Calculated properties

F/AlN(0001) at θ = 0.75 F per surface Al, surface Al atom (bonded to 3 N and F; 1.8 Å below the adsorbate-free surface's top heavy atom) beside intact adsorbed HF, surface coverage 1.00 nm⁻²; r²SCAN ΔSCF on r²SCAN+rVV10 geometries (remark: its lab check passed, but had no case like this; the slab has an unscreened polarization field; partly dissociated, with a bond stretched by over 18%; the slab's own field lowers the top's lines by roughly 0.55 eV against the substrate's; a bond of the surface opens); binding energy offset of the aluminum 2p3/2 photoemission peak from the substrate's own peak 0.98 eV; initial-state contribution to the Al 2p3/2 core-level shift relative to the substrate peak 0.68 eV
hexagonal La2O3 [P-3m1], Hf on La's site next to Sr on La's site, charge 0, on the O site with 4 La at 2.37 to 2.45 Å, atom: Sr with 7 O at 2.43 to 3.02 Å, part of the defect; DFT (r2SCAN); Sr Bader charge q (ground state) 1.58 e
amorphous Si₂N₂O with surface concentrations [NH₂] = 1.7 nm⁻², [OH] = 3.4 nm⁻² and [NH] = 3.4 nm⁻², etch step (*O)SiF3 + H2O(g) → *OH + SiF3(OH)(g) (H2O breaking the last Si-O back bond; once the site has reacted with 2 HF; the site also has a dative bond to *NH2), Si with initial-state bonds to F at 1.64, 1.64 and 1.67 Å, to N at 1.74 Å and to O at 1.77 Å, 1.77 Å bond cleaving, in a 1.18 nm² cell; rev-vdW-DF2//r²SCAN+rVV10 (remark: not checked against measurements; its edge-sharing tetrahedra may be unusually reactive; one patch of a glass that a learned potential made; one site of one small amorphous model; other bonds change too; the reference surface relaxed to a lower form; the surface is metastable, as it has a lower form); net energy change from isolated reactants to isolated products 0.05 eV; energy of the adsorbed products relative to the separated reactants -0.61 eV; E_des of the gaseous product 0.66 eV
second intermediate in the aqueous cleavage of the Si-Si bond of Si(OH)3-Si(SiH3)3 (a cluster model of silicon) by water, 3 further explicit waters, in pure water, associative path; at this point: with the bond broken and a new group on the center; B3LYP-D4/C-PCM; length of the Si–Si bond to the leaving group 4.308 Å
one Cl atom on free-standing monolayer h-BN with a vacancy cluster of one B and its three nearest neighbours; r²SCAN+rVV10 (remark: bonds of the sheet break open; only between two bound sites, not for getting free; leaving the opening costs more); ΔE_ZPE for permeation through the sheet, starting from the adsorption site 0.02 eV
bare bixbyite Y₂O₃(111) surface, reaction Y* + GeCl4(g) → [1 Ge in Y's place, with 1 Cl adsorbed]* + YCl3(g) at a top Y atom (originally bonded to 5 O), surface unit cell of 1.94 nm²; RPBE//r²SCAN+rVV10 (remark: not checked against measurements); reaction energy for the conversion step -0.50 eV
the reaction Rh(cyclo[CCHCHCHCH])(C2H4)2* → Rh(C2H4)2* + cyclo[CCHCHCHCH]* on Rh(100); harmonic transition-state theory on rev-vdW-DF2 (remark: this method missed its lab check on barriers; an adsorbate's ring lies on the surface, and has nearly left its metal; the saddle has no imaginary mode on a rigid slab); lg(k_fwd/s⁻¹) at 200 °C 7.0; lg(k_fwd/s⁻¹) at 300 °C 8.1; lg(k_fwd/s⁻¹) at 400 °C 8.8
Ir [Fm3̄m, cubic], randomly placed F atoms on Ir sites, N_defects/N_sites = 5.8/100; r²SCAN on PBEsol geometries (remark: many defects may have changed form on relaxing); density of states at the Fermi level 0.87 states/(eV atom)
H₃O⁺-mediated Ge–Se bond hydrolysis in GeH₂(OH)–SeGeH₃ (GeSe cluster model) in aqueous solution, 3 added explicit waters, c(etchant) = 1 mol/L, associative path instead of the lowest path located; ωB97M-V/C-PCM//B3LYP-D4 (remark: this method missed its lab check; a structure keeps a stray imaginary mode; probably too high, as the hydronium must stay beside the bond); Gibbs energy of activation at 25 °C taken as the largest increase from the reactants or any preceding minimum 117.2 kJ mol⁻¹
N on O's site near the interface of amorphous SiO2 on amorphous InGaZnO4, 2.5 Å into the amorphous InGaZnO4 from interface 1, at a site bonded to 1 Ga + 1 In + 1 Zn; hybrid DFT (HSE06) (remark: one site in one model; a metastable level; the glass itself may hold the carrier; a nearby site is lower; a lower state of another sort isn't counted; includes a wider rearrangement of the stack; not converged with the cell's size; an unsure charge correction; its depth differs with its charge; this method missed its lab check); (+5/+4) charge transition level above the VBM of amorphous InGaZnO₄ 1.96 eV; CTL (+5/+4) depth below the a-InGaZnO₄ CBM 0.66 eV; (+5/+4) charge transition level above the VBM of amorphous SiO₂ 2.34 eV; CTL (+5/+4) depth below the a-SiO₂ CBM 5.14 eV
thermal ALD of NiSi on Ni/Si-terminated NiSi(010) (axes b < a < c) from Ni(CO)4, then SiH4, doses: 10 Pa for 2 s then 100 Pa for 10 s, with 5 s purges; a mean-field microkinetic model on optB88-vdW//rev-vdW-DF2 (worse than guessing on published processes) (remark: this model missed its lab check; growth from the precursor alone may be false; the model has no sink for the precursor's carbon, so any that stays limits growth; saturation is unsure, as dense layers rebuild the surface; unlimited, CVD-like growth from an endless supply of gas, off the film's composition, with solid C favoured); net areal density of Ni atoms added per cycle at 300 °C 1700 atoms/nm²; net areal density of Si atoms added per cycle at 300 °C 3400 atoms/nm²; net areal density of Ni atoms added per cycle at 400 °C 17000 atoms/nm²; net areal density of Si atoms added per cycle at 400 °C 34000 atoms/nm²
BaTiO₃ (perovskite, 8 f.u. cell, 6 La in place of Ba, 6 Al in place of Ti), one quasi-random cell, stress-free, space group Ama2; r²SCAN+rVV10 (remark: not checked against measurements); average Ba bond length 2.783 Å; minimum Ba bond distance d_min 2.707 Å; effective coordination number (ECoN) of Ba 11.8; greatest distance of any Ba atom from its ideal site 0.04 Å; average La bond length 2.664 Å; minimum La bond distance d_min 2.551 Å
SiO₂(101) (α-cristobalite, 4.9 single silanols/nm²), band of the Si-O stretch of OH bonded to Si (mixed with the motion of the slab's own bonds; bend of OH bonded to Si; the higher in wavenumber of 2 such; 6 modes per cell) at the reacting site after the step Zr-O-H* + HfCl4 → Zr-O-HfCl3* + HCl (earlier: ZrCl4 binds at O-H and loses Cl as HCl, then H2O replaces the grafted group's Cl with OH, releasing HCl (three times)), 1.6 nm² supercell; rev-vdW-DF2 (remark: such values missed their lab check in r2SCAN+rVV10; the product may have lower forms); intensity-weighted centroid of the harmonic frequencies 950 1/cm
HfZrO4 [Pc], C on O's site next to Ga on Hf's site, polar orthorhombic phase, Hf and Zr in alternate (001) planes, charge 0, spin 1/2, on the O site with 2 Hf and 1 Zr at a mean 2.11 Å, about C1 symmetry, nucleus: Hf with 7 O at 2.09 to 2.29 Å, 3.06 Å from the atom with the most spin; hybrid DFT (HSE06) (remark: this charge is never the stable one); spin density integrated over the atom's Voronoi cell 0.008 electrons; local s-channel spin population (PAW-sphere projection) 0.001 electrons; l = 1 component of the spin population in the atom's PAW sphere 0.001 electrons; atomic d spin population ρd (PAW sphere) 0.008 electrons
amorphous In-Ga-Zn-O (In:Ga:Zn = 1:2:1), O atom (bonded to 1 In, 1 Ga and 1 Zn at 1.84 to 2.15 Å), defect-free, melt-quenched sample 6; HSE06 on r²SCAN geometries (remark: such values missed their lab check; a learned potential made the glass); C_Q (e²qQ/h) of ¹⁷O 4.89 MHz
aqueous oxidation of the Ge-H bond of GeH₂(SiH₃)-H (a SiGe cluster model) by peracetic acid with HF, microsolvated by 3 additional waters, 1 M etchant with its components preassociated, oxidation in a single step; PBE0-D3(BJ)/SMD//B3LYP-D4 (remark: this method missed its lab check); complexation free energy at 25 °C (reactant complex minus separated reactants) 24.5 kJ mol⁻¹; ΔG‡ relative to separated reactants (Ge-O and H-O forming, Ge-H and O-O breaking, 25 °C) 100.0 kJ mol⁻¹; Gibbs free energy of the product complex relative to the separated reactants at 25 °C -339.6 kJ mol⁻¹